| Formula | Symmetry | Method | Remark | Highest Γ-point phonon frequency [cm-1] |
|---|---|---|---|---|
| ordered ZnTe0.75Se0.25 | P-43m, no. 215 | r²SCAN+rVV10 | without LO-TO splitting | 191 |
| Ba2AuTe2F2 | P-4m2, no. 115 | r²SCAN+rVV10 | without LO-TO splitting | 236 |
| SrMnN2 | P21/c | r²SCAN | without LO-TO splitting | 687 |
| Y2Cu2O2SeS | P4mm, no. 99 | r²SCAN | without LO-TO splitting | 540 |
| cubic Laves phase HfZn2 | - | r²SCAN | without LO-TO splitting | 279 |
| Fe2Co3Ge | P-3m1, no. 164 | r²SCAN | without LO-TO splitting | 269 |
| KNd2NbO6 | C2/m, no. 12 | r²SCAN | without LO-TO splitting | 798 |
| MgNiPdO4 | Imma, no. 74 | r²SCAN+U | without LO-TO splitting | 642 |
| FePd2F8 | C2/m | r²SCAN+U | has imaginary modes; without LO-TO splitting | 589 |
| Ca4RhO6 | R-3c, no. 167 | r²SCAN | without LO-TO splitting | 617 |
| TiTaO4 | P21/c | r²SCAN+U | without LO-TO splitting | 863 |
| NiSO4·H2O | C2/c | r²SCAN+U | without LO-TO splitting | 3254 |
| SrMg(CO3)2 | R-3 | r²SCAN | without LO-TO splitting | 1453 |
| CrTaNbO6 | P42nm | PBEsol+U | without LO-TO splitting | 804 |
| Ca2Cu(PO4)2 | P-1, no. 2 | r²SCAN | without LO-TO splitting | 1083 |
| LiCa3RuO6 | R-3c, no. 167 | r²SCAN | without LO-TO splitting | 717 |